{"compound": "amorphous 2:2:1 indium-gallium-zinc oxide", "system": "Zn atom (neighbours O at 1.99, 2.02, 2.03 and 2.07 Å; H at 2.06 Å; nearest metal Zn at 2.92 Å; 2.06 Å from the defect) at interstitial H (charge 0; as H on metal; nearest metals Zn at 2.0 Å, Zn at 2.1 Å, Ga at 2.8 Å, Zn at 2.9 Å and Ga at 3.0 Å)", "method": "LAK on r2SCAN geometries", "remark": "a learned potential made the glass; this form is never the stable one in HSE06", "atomic s spin population ρs in the PAW sphere [electrons]": -0.004, "atomic p spin population (PAW sphere) [electrons]": 0.004, "nd↑ − nd↓ in the atom's PAW sphere [electrons]": 0.024}